Calculated properties

1. InGaZnO4 in P2/m, vacancy of Ga, with its cations ordered, net spin 1 μB at charge 0 and 0 μB at charge -1: HISS (remark: one charge is never the lowest (negative U); the same atoms are lower as another defect; such values missed their lab check) Franck–Condon shift dFC in charge state 0, from the geometry of charge state -1 1.58 eV, Huang-Rhys parameter for charge state 0, from the relaxed geometry of charge state -1 45, effective mode energy in charge state 0, one-dimensional 0/-1 configuration coordinate 32 meV, Franck–Condon shift dFC in charge state -1, from the geometry of charge state 0 1.68 eV, Huang-Rhys parameter for charge state -1, from the relaxed geometry of charge state 0 47, effective mode energy in charge state -1, one-dimensional 0/-1 configuration coordinate 33 meV
2. ruthenium metal in P63/mmc, C trapped at a vacancy, C next to 5 Ru, including the vacancy's formation, C taken from CH4 with release of H2: r2SCAN+rVV10 on rescaled r2SCAN geometries (remark: not checked against measurements) solution energy E_sol excluding zero-point energy 4.87 eV, E_sol incl. r2SCAN ZPE 4.30 eV
3. monoclinic-phase HfO2(001) capacitor with Ti3AlC(001) electrodes, mean line of the regular C atoms inside the electrode in a stack: LAK ΔSCF on r2SCAN geometries (remark: one small model of the interface) Fermi-level-referenced C 1s binding energy (calibrated with one measured line) 282.00 eV
4. gallium(III) arsenide, O_As–H_i center, in its lowest form at each charge: hybrid DFT (HSE06) V_rel (q = 0) -12.9 Å3, biaxial strain coefficient of the formation energy, (001) plane, tensile strain positive, charge state q = 0 67 meV/%, lowest slope of formation energy vs. tensile strain among defect orientations, uniaxial stress along [110], charge 0 -30 meV/%, strain sensitivity of the defect formation energy under [110] uniaxial tensile stress, signed maximum over orientations (q = 0) 96 meV/%
5. TiN(100) (clean surface), reaction GaCl3 → GaCl2* + Cl*, 1.16 nm² cell: r2SCAN+rVV10 (remark: not checked against measurements; other bonds change too) ΔE, separated reactants → adsorbed products -3.52 eV
6. Ni(111) slab with adsorbed Al(acac)(CH3), acac: acetylacetonate: rev-vdW-DF2 (remark: this method missed its lab check) formation energy taking Al(s), CH4(g), H2O(g) and H2(g) as the reference states 2.36 eV
7. bare alpha-Al2O3 (0001), Si atom (in C6H16NSi; bonded to 2 H and N, and to O of the surface) of reacted SiH3(NiPr2) (split into C6H16NSi (on Al and O) and H (on Al)), coverage 0.73 per nm²: r2SCAN+rVV10 (remark: other products may be lower) length of the Si–H bond 1.46 Å, length of the Si–N bond 1.84 Å, silicon–oxygen bond distance to the surface 1.68 Å, vertical distance above the highest heavy atom of the adsorbate-free surface 1.8 Å
8. gas-phase reaction Ag(MeCp) → Ag + MeCp: PBE0-D3(BJ) (remark: not checked against measurements) BDE at 298 K 132.1 kJ/mol, reaction entropy change at 298 K, 1 bar 122 J/(mol K)
9. CH on Mo(321): RPBE//rev-vdW-DF2 (remark: the same calculation in rev-vdW-DF2 missed its lab check) formation energy with CH4(g) and H2(g) as reference states 0.86 eV
10. α-AlF3(01-12) with one added AlF3 unit, reaction Al* + 3 F* + Hacac(g) → AlF2(acac)(g) + HF(g) at the added Al atom (originally bonded to 5 F), 1.92 nm² cell: ωB97M-V//r2SCAN+rVV10 (remark: r2SCAN+rVV10 missed its lab check on which materials etch) overall reaction energy per atom removed 2.10 eV
11. a-SiO2 (4.1 OH/nm²), etch step (*O)2SiF2 + CH3F(g) → (*O)SiF3 + *OCH3 (CH3F breaking the Si-O back bond; once the site has reacted with 1 HF), at the Si that starts bonded to F at 1.57, F at 1.58, O at 1.60 and O at 1.61 Å, whose 1.61 Å bond breaks, 1.45 nm² cell: r2SCAN+rVV10 (remark: one patch of a glass that a learned potential made; one site of one small amorphous model; the surface is metastable, as it has a lower form) Si-F distance at the transition state (a bond that the reaction forms) 1.72 Å, O-C distance at the transition state (a bond that the reaction forms) 2.20 Å, scissile F–C bond length in the transition structure 2.11 Å, scissile Si–O bond length in the transition structure 1.71 Å, lower bound on the wavenumber of the unstable (imaginary) mode at the TS 450 1/cm
12. clean p(2×2) Si(100) with tilted (buckled) surface dimers and adsorbed WCl6, coverage 0.85 per nm², intact: RPBE-D3//r2SCAN+rVV10 (remark: the same calculation in r2SCAN+rVV10 missed its lab check; partly dissociated, with a bond stretched by over 18%; at best metastable, as a reacted form is lower in r2SCAN+rVV10) binding energy to the surface (negative if bound) -2.72 eV
13. amorphous In-Ga-Zn oxide (In:Ga:Zn = 1:1:4), Zn atom (with a share of the trapped electrons; neighbours O at 1.91, 1.99 and 2.10 Å; nearest metal Zn at 2.42 Å; 1.83 Å from the defect) at an O vacancy (charge 0; the missing O was bonded to 1 In and 3 Zn; nearest metals Zn at 1.5 Å, Zn at 1.7 Å, Zn at 1.8 Å, In at 2.3 Å and Zn at 3.3 Å): r2SCAN ΔSCF (remark: not checked against measurements; a learned potential made the glass) ΔEB(Zn 2p) with respect to the pristine-film Zn average 0.20 eV
14. a free-standing (110) film of 6 cation layers cut from tetragonal (P42/nmc) HfO2, indexed on a 3.6 × 3.6 × 5.2 Å cell, with 2 × (O replaced by 2 F) on each face per 26 Å² cell: PBEsol on r2SCAN+rVV10 geometries (remark: not checked against measurements) relative energy of the parent bulk polymorph, referenced to bulk monoclinic P21/c 134.8 meV per cation
15. gaseous FeCl2, name: iron dichloride: B2GP-PLYP-D3(BJ)//ωB97X-D3(BJ) (remark: not checked against measurements; spin-contaminated) vertical electron affinity 1.92 eV, EA_ad 1.92 eV, VDE of the anion 1.97 eV
16. isolated neutral Si–Tl diatomic system, lowest electronic state found, relative to the separate atoms: scalar-relativistic MP2 (remark: not checked against measurements; lacks spin-orbit coupling, which matters here) pair potential V(r) at r = 1.6 Å 9.803 eV, pair potential V(r) at r = 1.8 Å 3.346 eV, pair potential V(r) at r = 2 Å 0.364 eV, pair potential V(r) at r = 2.2 Å -1.263 eV, pair potential V(r) at r = 2.4 Å -1.954 eV